CaH₂At₂ (C2/m)
functional: HSE06
calculated electronic band gap: 4.37 eV

SrAu₃Sn (I4mm)
functional: r²SCAN
calculated electronic band gap: 0.00 eV

Sr₃Mg₄ (I4/mmm)
functional: r²SCAN
calculated electronic band gap: 0.00 eV

Eu₂MnH₆ (Fm3̄m)
functional: HSE06
calculated electronic band gap: 1.96 eV

K₂PI₅ (I4mm)
functional: HSE06
calculated electronic band gap: 2.39 eV

GdHI₂ (P6₃/mmc)
functional: HSE06
calculated electronic band gap: 3.70 eV

CaZnSi (P63/mmc)
functional: HSE06
calculated electronic band gap: 0.00 eV

Tb₂HfS₅ (Pnma)
functional: HSE06
remark: 4f levels left out
calculated electronic band gap: 1.96 eV

Sr₂Pb₂SmCu₃O₈ (P4/mmm)
functional: HSE06
remark: 4f levels left out
calculated electronic band gap: 2.23 eV

Sr₅Cu₂In (I4/mcm)
functional: r²SCAN
calculated electronic band gap: 0.00 eV

ordered Mg₀.₉₃₇₅Zn₀.₀₆₂₅O (P4/mmm)
functional: GW (G0W0@r2SCAN)
calculated electronic band gap: 7.42 eV

LuOsPO (P4/nmm)
functional: HSE06
calculated electronic band gap: 0.00 eV

NpCl₆ (R3̄)
functional: HSE06
calculated electronic band gap: 2.67 eV

Rb₂ThI₄Br₂ (C2/m)
functional: HSE06
calculated electronic band gap: 3.99 eV

C20H13I (R-3)
functional: HSE06
calculated electronic band gap: 3.96 eV

CaCu₂Ga (P6₃/mmc)
functional: r²SCAN
calculated electronic band gap: 0.00 eV

Tl₂Cu₃RhF₁₂ (C2/m)
functional: r2SCAN+U
calculated electronic band gap: 0.39 eV

Pb2Pa2O7 (Cmmm)
functional: HSE06
calculated electronic band gap: 3.21 eV

HgCr₂(P₂O₇)₂ (P1̄)
functional: r2SCAN+U
calculated electronic band gap: 1.87 eV

HfNbMoZn (P4mm)
functional: r²SCAN
calculated electronic band gap: 0.00 eV

Yb₂Pt₂Pb (P4/mbm)
functional: r²SCAN
calculated electronic band gap: 0.00 eV

C₂₈H₂₆CuN₄O₆ (P1̄)
functional: HSE06
calculated electronic band gap: 4.06 eV

K₂CaZnP₂ (Ibam)
functional: HSE06
calculated electronic band gap: 1.97 eV

Cs₂LaCu₃F₁₂ (R3̄m)
functional: HSE06
calculated electronic band gap: 0.00 eV

YNi2As2 (P4/nmm)
functional: r²SCAN
calculated electronic band gap: 0.00 eV

CsRb2Ga3F12 (R-3m)
functional: HSE06
calculated electronic band gap: 7.60 eV

C20H26Cl6N6O4Pu (P-1)
functional: HSE06
calculated electronic band gap: 2.71 eV

Ba3GaBi3 (Cmce)
functional: HSE06
calculated electronic band gap: 0.42 eV

Ba₂Pt₃Si₅ (Ibam)
functional: r²SCAN
calculated electronic band gap: 0.00 eV

TlAg₂(CO₃)₂ (P1̄)
functional: HSE06
calculated electronic band gap: 0.90 eV

Cs₅NbS₄Br₂ (Amm2)
functional: HSE06
calculated electronic band gap: 3.61 eV

LiPrTiO₄ (P4/nmm)
functional: HSE06
remark: 4f levels left out
calculated electronic band gap: 4.05 eV